Computed values

1. hexagonal rhenium diboride (P6$_{3}$/mmc): PBEsol + Boltzmann transport (remark: the same calculation in r2SCAN missed its lab check) λ$_{a}$ at 295 K, electron mean free path from (ρλ)_a/ρ$_{ph}$,a 14.6 nm, electron mean free path λ along c at 295 K, from the ρλ product and the phonon-limited resistivity 22.6 nm, λ$_{e}$ along a (current-weighted, T = 295 K) 15.6 nm, c-axis electron mean free path at 295 K (current-weighted average) 25.2 nm
2. the gas-phase reaction Al(C2H5)2F → AlH(C2H5)F + C2H4: RPBE//PBE0-D3(BJ) (remark: the same calculation in ωB97M-V missed its lab check) molar enthalpy of reaction at 298 K 101.8 kJ/mol
3. the reaction BHOC(CH3)(CHC(CH3)(O))* → BOC(CH3)(CHC(CH3)(O))* + H* on Rh(111): rev-vdW-DF2 B–H distance in the transition state, breaking bond 1.84 Å, ν$_{imag}$ of the transition state (magnitude, slab frozen) 283 cm⁻¹, total net Bader charge of the adsorbed species in the TS geometry -0.18 e
4. low-density non-crystalline InGaZnO$_{4}$ (mass density 5.24 g/cm³), Ga atom (neighbours O at 1.85, 1.92, 1.99 and 2.00 Å; H at 1.65 Å; nearest metal In at 3.08 Å; 1.65 Å from the defect) at interstitial H (charge -1; as H on metal; nearest metals Ga at 1.6 Å, In at 2.0 Å, Ga at 2.9 Å, Ga at 3.1 Å and Ga at 3.1 Å): LAK ΔSCF on r²SCAN geometries (remark: not checked against measurements; a learned potential made the glass; usually not the lowest form at this charge; without the cell's charged background, about 0.2 eV higher per unit of positive charge) ΔE$_{B}$(Ga 2p) with respect to the pristine-film Ga average -0.11 eV
5. monoclinic ZrO2 (P21/c), interstitial Cu, with the pure elements as reservoirs: rev-vdW-DF2 with HSE06 band edges (remark: a lower state may be missing; not checked against measurements) ΔH$_{f}$ (E$_{F}$ = E$_{VBM}$ + E$_{g}$/2) 2.08 eV, stable charge state q at midgap E$_{F}$ 1 e
6. Cu$_{2}$O(100) with 5.6 bridging OH per 100 Å² (model for the native oxide on copper), reaction Ru(EtCp)2 → C14H17Ru* + H* (by C-H scission, and then H2O leaves to the gas; Ru(EtCp)2 = bis(ethylcyclopentadienyl)ruthenium) at a full inhibitor layer of aniline (bound by aniline + OH* → C6H6N* + H2O; 4.2 per nm²), less one molecule per cell,, surface cell area 1.43 nm², p = 10 Pa: transition-state theory on r²SCAN+rVV10 (remark: not checked against measurements; an unconfirmed saddle; with estimated vibrations) base-10 logarithm of the per-site net rate in s⁻¹ at 150 °C, assuming no competing reactions -13.6, base-10 logarithm of the per-site net rate in s⁻¹ at 250 °C, assuming no competing reactions -10.4, base-10 logarithm of the per-site net rate in s⁻¹ at 350 °C, assuming no competing reactions -8.3
7. Si(100)-(2×1):Cl (one Cl on each dimer atom) with 1.7 Cl per nm² replaced by F, reaction Cl(surface) + HF(g) → F(surface) + HCl(g), cell area 1.18 nm²: rev-vdW-DF2//r²SCAN+rVV10 (remark: r2SCAN+rVV10 missed its lab check on metals) average ΔE of reaction over the coverage range from zero to the present coverage -0.13 eV, average reaction energy from 0.8 per nm² to this coverage -0.13 eV
8. zinc(II) oxide (ZnO), interstitial F atom: r2SCAN Q$_{Bader}$(F), q = -1 -0.81 e
9. GaS monolayer supported on a polar α-In$_{2}$Se$_{3}$-like Ga$_{2}$S$_{3}$ monolayer, 1×1 on 1×1 cells, the polar layer strained to fit: r²SCAN+rVV10 (remark: not checked against measurements) biaxial strain of the α-In2Se3-type Ga2S3 layer -0.46 %, magnitude of the electrostatic potential step across a lone α-In2Se3-type Ga2S3 layer on this lattice 1.611 V, biaxial strain in the GaS layer 0.00 %
10. CuAu-type In$_{0.5}$Ga$_{0.5}$As, As antisite on the In site, μ$_{tot}$(q = +2) = 0 μB, μ$_{tot}$(q = +1) = 1 μB: HISS + one-dimensional multiphonon theory with HSE06 coupling (remark: depends on where the coupling is taken; such values missed their lab check badly, and real capture can be far faster) σ$_{p}$(T = 300 K) for direct multiphonon capture of a hole at a defect of charge +1 7.7e-20 cm²
11. zinc(II) selenide (ZnSe), Sb-for-Se substitution: DD-RSH-CAM (remark: a charge may not be stable; this method missed its lab check on levels) emission linewidth at room temperature for electron capture by the 0 charge state 0.38 eV
12. Ga_i in amorphous InGaZnO$_{4}$, charge state q = +3, electron chemical potential at midgap, average over the cells' most stable sites: r2SCAN (remark: not checked against measurements; a learned potential made the glass) solution energy with respect to elemental bulk Ga -3.95 eV, solution energy relative to a free gallium atom -6.79 eV